{"compound": "Cu2ZnSnTe2Se2", "space_group": "P1", "system": "(112) surface plane", "method": "DFT-r2SCAN", "remark": "may be polar", "E_surf [J/m²]": 0.39}
{"compound": "In5Bi2Te", "space_group": "I4/mcm", "system": "(111) surface", "method": "r2SCAN+rVV10", "E_surf [J/m²]": 0.47}
{"compound": "Tb4Zn3Al", "space_group": "Pmmm", "method": "DFT-r2SCAN", "photon-energy span of the hyperbolic band [eV]": 0.00, "CIE 1976 a,b chroma": 0.0, "CIELAB lightness": 78, "a*": 0.00, "b*": 0.0, "lowest principal plasma energy [eV]": 3.30}
{"compound": "BiZrO4", "space_group": "P-1", "system": "element: O, site: O5", "method": "the Bethe-Salpeter equation for an X-ray absorption spectrum (on r2SCAN's bands)", "remark": "at one of O's 8 sites", "BSE absorption cross-section at the first O K-edge peak [Mb]": 0.36}
{"compound": "NiCrO4", "space_group": "Cmcm", "method": "DFT-r2SCAN", "theoretical minimum direct energy gap [eV]": 1.74}
{"compound": "Pd5ZnAs", "space_group": "P4/mmm", "method": "DFT-r2SCAN", "formation enthalpy [eV atom⁻¹]": -0.43}
{"compound": "Hf2MoAl3", "space_group": "R-3m", "system": "(02-21) surface plane", "method": "DFT-r2SCAN", "electron work function [eV]": 3.89}
{"compound": "Sc4Sb3S", "space_group": "Cmmm", "method": "DFT-PBEsol", "mass density [g cm⁻³]": 5.30, "decomposition energy ΔEd (compound minus competing phases) [meV per atom]": 57, "density of states at the Fermi level [per eV per atom]": 0.33}